First-principles data

ordered CsCuCdSe1.5S0.5 in Cm; r2SCAN+rVV10 (remark: doubtful: the cell and its end members may not have kept one structure); alloy formation enthalpy from the Cmme parent compounds CsCuCdSe2 and CsCuCdS2 1.586 meV per atom
ordered CsCuCdSe0.5S1.5 in Cm; HSE06 (remark: doubtful: the cell and its end members may not have kept one structure); alloy formation enthalpy from the Cmme parent compounds CsCuCdSe2 and CsCuCdS2 1.497 meV per atom